Simulation summary

Q: What does PET-OMAD-S (machine-learned potential) give for stannite SnCdCu2S4?
A: The lowest Γ-point phonon frequency excluding acoustic modes (imaginary reported as negative) is 59.04 cm⁻¹.

Q: What does MACE-MPA-0 (machine-learned potential) give for CaYSe2 (calcium yttrium selenide) (P4/mmm)?
A: The lowest Γ-point phonon frequency excluding acoustic modes (imaginary reported as negative) is 79.43 cm⁻¹.